DFT results

Compound & Space group & Functional & Result \\
\hline
Ag$_2$BeGeS$_4$ & I-4 & r²SCAN & bulk over shear modulus 3.20; longitudinal sound speed 4.74 km/s; transverse sound speed 2.23 km/s; mean sound speed 2.51 km/s; Debye temperature 276 K; minimum lattice thermal conductivity 0.70 W/(m K) \\
Hg2PuCl8 & P-1 & r2SCAN+rVV10 & mean electron mass 20.00 electron masses \\
La$_4$Sb$_2$N$_2$Se & C2/m & r2SCAN+rVV10 & quadrupole coupling size (N) 0.539 MHz; highest NQR line (N) 0.453 MHz; field gradient Vzz (Se) -2.23 ×10²¹ V/m²; field gradient's asymmetry (Se) 0.97 \\
ScCo$_6$Ge$_6$ (scandium cobalt germanide) & P-62m & r²SCAN & states at the Fermi level per eV per atom of its element (Sc 3d) 0.34; states at the Fermi level per eV per atom of its element (Co 3d) 0.47; states at the Fermi level per eV per atom of its element (Ge 4s) 0.012; states at the Fermi level per eV per atom of its element (Ge 4p) 0.12 \\